Computed values

At the transition-state theory on r2SCAN+rVV10 level, the etch step (*Ge)GeH2F + H2O(g) → *GeH + GeH2F(OH)(g) (H2O breaking the last Ge-Ge back bond) on Ge(111), with one H on each top Ge atom (1.25 nm² cell) (remark: this method missed its lab check on barriers) shows a log10 of the rate of crossing the barrier in s⁻¹ (from the gas at 1 Torr, per free site, 25 °C) of -18.6, a log10 of the rate of crossing the barrier in s⁻¹ (from the gas at 1 Torr, per free site, 250 °C) of -9.7, a log10 of the rate of crossing the barrier in s⁻¹ (from the gas at 1 Torr, per free site, 600 °C) of -4.9, a log10 of the rate constant of crossing the barrier in s⁻¹ (from the adsorbed state, 25 °C) of -13.3, a log10 of the rate constant of crossing the barrier in s⁻¹ (from the adsorbed state, 250 °C) of -2.4 and a log10 of the rate constant of crossing the barrier in s⁻¹ (from the adsorbed state, 600 °C) of 3.4.
At the transition-state theory on HSE06-D3(BJ)//r2SCAN+rVV10 level, the reaction Zr-O-H* + TiCl4 → Zr-O-TiCl3* + HCl (next cycle's ligand exchange; following O-H* + ZrCl4 → O-ZrCl3* + HCl and then O-ZrCl3* + H2O → O-ZrCl2(OH)* + HCl and then O-ZrCl2(OH)* + H2O → O-ZrCl(OH)2* + HCl and then O-ZrCl(OH)2* + H2O → O-Zr(OH)3* + HCl; the grafted Zr is bonded to one O and one OH of the surface) on hydroxylated α-cristobalite SiO2(101) (single silanols, 4.9 OH/nm²) (1.63 nm² cell) (remark: r2SCAN+rVV10 missed its lab check on barriers; other bonds change too; the products lie above the transition state) shows a log10 of the rate of crossing the barrier in s⁻¹ (from the gas at 1 Torr, per free site, 400 °C) of 3.7, a log10 of the rate constant of crossing the barrier in s⁻¹ (from the adsorbed state, 100 °C) of -2.5, a log10 of the rate constant of crossing the barrier in s⁻¹ (from the adsorbed state, 200 °C) of 0.7, a log10 of the rate constant of crossing the barrier in s⁻¹ (from the adsorbed state, 300 °C) of 2.7 and a log10 of the rate constant of crossing the barrier in s⁻¹ (from the adsorbed state, 400 °C) of 4.2.
At the transition-state theory on RPBE//r2SCAN+rVV10 level, the etch step NF3(g) → F (on 1 Si) + NF2 (on 1 Si) (NF3 breaking its N-F bond) on clean 2×2 adatom–rest-atom reconstructed Si(111) (1.54 nm² cell) (remark: not checked against measurements) shows a log10 of the rate of crossing the barrier in s⁻¹ (from the gas at 1 Torr, per free site, 25 °C) of -4.6, a log10 of the rate of crossing the barrier in s⁻¹ (from the gas at 1 Torr, per free site, 250 °C) of -1.5 and a log10 of the rate of crossing the barrier in s⁻¹ (from the gas at 1 Torr, per free site, 600 °C) of 0.4.
At the transition-state theory on HSE06-D3(BJ)//r2SCAN+rVV10 with a ωB97M-V cluster correction level, the reaction N-SiI3* + NH3 → N-SiI2(NH2)* + HI (co-reactant's ligand exchange; following N-H* + SiI4 → N-SiI3* + HI; the grafted Si is bonded to one NH of the surface) on (0001) surface of β-Si3N4 covered with NH2 (6.0 nm⁻²) and NH (6.0 nm⁻²) (1.50 nm² cell) (remark: r2SCAN+rVV10 missed its lab check on barriers) shows a log10 of the rate of crossing the barrier in s⁻¹ (from the gas at 1 Torr, per free site, 100 °C) of -1.8, a log10 of the rate of crossing the barrier in s⁻¹ (from the gas at 1 Torr, per free site, 200 °C) of -1.1, a log10 of the rate of crossing the barrier in s⁻¹ (from the gas at 1 Torr, per free site, 300 °C) of -0.7, a log10 of the rate of crossing the barrier in s⁻¹ (from the gas at 1 Torr, per free site, 400 °C) of -0.4, a log10 of the rate constant of crossing the barrier in s⁻¹ (from the adsorbed state, 100 °C) of 5.9 and a log10 of the rate constant of crossing the barrier in s⁻¹ (from the adsorbed state, 200 °C) of 7.4.
According to transition-state theory on r2SCAN+rVV10, the reaction Si3H8(g) + H* → Si2H5* + SiH4(g) (exchange with a surface group; the molecule's Si atom gives one of its own H atoms to the leaving group, and takes the surface's) at a surface Sn atom next to Ge on H-terminated Ge(001)-(2×1) (2.56 nm² cell) (remark: not checked against measurements; a lower path may exist) has a log10 of the rate of crossing the barrier in s⁻¹ (from the gas at 1 Torr, per free site, 300 °C) of -10.6, a log10 of the rate of crossing the barrier in s⁻¹ (from the gas at 1 Torr, per free site, 400 °C) of -8.7, a log10 of the rate of crossing the barrier in s⁻¹ (from the gas at 1 Torr, per free site, 500 °C) of -7.4, a log10 of the rate constant of crossing the barrier in s⁻¹ (from the adsorbed state, 300 °C) of -2.0, a log10 of the rate constant of crossing the barrier in s⁻¹ (from the adsorbed state, 400 °C) of 0.2 and a log10 of the rate constant of crossing the barrier in s⁻¹ (from the adsorbed state, 500 °C) of 1.9.
According to transition-state theory on rev-vdW-DF2//r2SCAN+rVV10, the ligand transfer F* + SiF2Cl2 → Cl* + SiF3Cl, which hands Cl to a top Hf atom (originally bonded to 5 F and 3 O) on fluorinated m-HfO2(-111), F areal density 18.3 × 10¹⁴ cm⁻² (1.31 nm² cell) (remark: r2SCAN+rVV10 missed its lab check on barriers; the barrier may be largely the molecule's release from another site; the products lie above the transition state; the starting site has a lower form; the surface is metastable, as it has a lower form) has a log10 of the rate of crossing the barrier in s⁻¹ (from the gas at 1 Torr, per free site, 150 °C) of -9.3, a log10 of the rate of crossing the barrier in s⁻¹ (from the gas at 1 Torr, per free site, 250 °C) of -7.5, a log10 of the rate of crossing the barrier in s⁻¹ (from the gas at 1 Torr, per free site, 350 °C) of -6.3, a log10 of the rate constant of crossing the barrier in s⁻¹ (from the adsorbed state, 150 °C) of -0.9, a log10 of the rate constant of crossing the barrier in s⁻¹ (from the adsorbed state, 250 °C) of 1.5 and a log10 of the rate constant of crossing the barrier in s⁻¹ (from the adsorbed state, 350 °C) of 3.1.